| formula | system | theory | remark | quadrupole coupling eQVzz/h of ⁵⁵Mn [MHz] |
|---|---|---|---|---|
| wurtzite GaN | F interstitial defect next to a Mn substitutional on Ga (F_i–Mn_Ga), charge -1, spin 2, about Cs symmetry, nucleus: Mn with 1 F at 1.82 Å and 4 N at 1.95 to 2.08 Å, part of the defect and with the most spin | PBEsol on HSE06 geometries | not checked against measurements | 15.5 |